Simulation summary

Crystal; Space group; System; Method; Remark; Result
dititanium nitride (Ti2N); #136; Mo diffusion via vacancies, occupying the Ti lattice site, associated with a missing Ti atom; r²SCAN; -; "Mo magnetic moment at the saddle point 0.18 μB; relaxation volume ΔV_rel at the transition state -1.7 Å^3; d_min(Mo-N) at the TS 2.00 Å; d_min(Mo-Ti) at the TS 2.53 Å"
Ru; P63/mmc; solute Mo on the (0001) surface, unreconstructed, with the A step (close-packed, with a square microfacet), on the vicinal (01-19) surface with terraces 10.5 Å wide on average, between A and B steps in turn, one Mo per 8.1 Å of step, with Mo in place of a top-layer Ru atom at the step's foot; r2SCAN+rVV10 on rescaled PBEsol geometries; -; Mo magnetic moment 0.0 μB
copper (Cu); #225; molybdenum impurity atom on the (111) facet, vicinal (332) face without reconstruction, 11.7 Å terraces separated by close-packed B ledges (triangular microfacets), one Mo solute per 7.6 Å of ledge, replacing an outermost-layer Cu atom at the centre of the terrace; RPBE on rescaled PBEsol geometries; relaxed with another moment than this method's; Mo magnetic moment 1.7 μB
AlNTi2; #194; Mo_i diffusion; r²SCAN; -; "Mo magnetic moment at the saddle point 0.0 μB; relaxation volume ΔV_rel at the transition state 14.1 Å^3; d_min(Mo-Al) at the TS 2.42 Å; d_min(Mo-Ti) at the TS 2.51 Å"
WSi2; I4/mmm; interstitial Mo; r²SCAN; -; "Mo magnetic moment 0.0 μB; relaxation volume ΔV_rel 27.7 Å^3; shortest Mo-Si interatomic distance 2.35 Å; shortest Mo-W interatomic distance 2.49 Å"
pentatitanium trisilicide (Ti5Si3); #193; Mo diffusion via vacancies, occupying the Ti lattice site, associated with a missing Ti atom; r²SCAN; -; "Mo magnetic moment in the lowest-energy configuration 0.0 μB; relaxation volume Ω_rel of the lowest-energy state -7.2 Å^3; shortest Mo-Ti distance in the lowest-energy state 2.54 Å; shortest Mo-Si distance in the lowest-energy state 2.59 Å"
titanium (Ti); #194; Mo on a lattice site (MoTi); r²SCAN; -; "Mo magnetic moment 0.0 μB; relaxation volume ΔV_rel -2.3 Å^3; shortest Mo-Ti interatomic distance 2.71 Å"
nickel monoaluminide (NiAl); #221; Mo diffusion via vacancies, occupying the Ni lattice site, associated with a missing Ni atom; r²SCAN; -; "Mo magnetic moment at the saddle point 0.0 μB; relaxation volume ΔV_rel at the transition state 11.5 Å^3; d_min(Mo-Al) at the TS 2.52 Å; d_min(Mo-Ni) at the TS 2.83 Å"
tantalum disilicide (TaSi2); #180; Mo_i diffusion; r²SCAN; -; "Mo magnetic moment at the saddle point 0.0 μB; relaxation volume ΔV_rel at the transition state 24.2 Å^3; d_min(Mo-Si) at the TS 2.27 Å; d_min(Mo-Ta) at the TS 2.54 Å"